First-principles data

Calculations on CH₄ on Al/Sc-terminated Al₃Sc(111) in the presence of preadsorbed CH₃ (8.6 × 10¹⁴ cm⁻²) (1.16 nm² cell) with rev-vdW-DF2 yield a C-H bond length within the adsorbate of 1.10 Å.